Crystal, Space group, Case, Theory, Remark, Result
oxidation of the SiGe model compound GeH2(SiH3)–H at the Ge–H bond with ClO⁻ in aqueous solution, -, "3 additional explicit water molecules, 1 M etchant, single-step oxidation", r2SCAN-D4/SMD//B3LYP-D4, "this method missed its lab check; the change with temperature is unreliable; B3LYP-D4 and ωB97M-V disagree, so the saddle may be misplaced; only the oxidant's O transfer was searched, and its Cl transfer may be much faster; ωB97M-V's barriers for Ge and SiGe are far above those from measured etch rates", "log10 of the Eyring rate per bond in s⁻¹ (80 °C, 1 mol/L of etchant) 0.0"
α-quartz SiO2, P3_221, "(Al_Si + Sn_Si) complex, spin-polarized, total moment 2 μB at charge state +1 and 1 μB at charge state 0, not the lowest-energy structure but a metastable one at charge state 0", HISS, such values missed their lab check, vertical emission energy if radiative (electron capture at charge +1) 6.47 eV; vertical photoionization energy (hole release from charge +1) 2.50 eV
ZB GaAs, -, "Co_i center, charge +1, spin 1, about Td symmetry, nucleus: Co with 4 Ga at 2.57 Å and 6 As at 2.83 Å, part of the defect and with the most spin", DD-PBE0 on HSE06 geometries, "transition-metal guests' couplings missed their lab check; the orbital term is left out, and may be large", isotropic ⁵⁹Co hyperfine coupling a -119 MHz; axial ⁵⁹Co hyperfine coupling b (A∥ = a + 2b) 0.00 MHz
the reaction Mo(CH2CHCH2)Cp(CO)2* → Mo(CH2CHCH2)(CO)2* + (Cp)* on Mo(111), -, -, rev-vdW-DF2, this method puts whole depositions too far uphill, reaction energy (each species adsorbed separately) -0.97 eV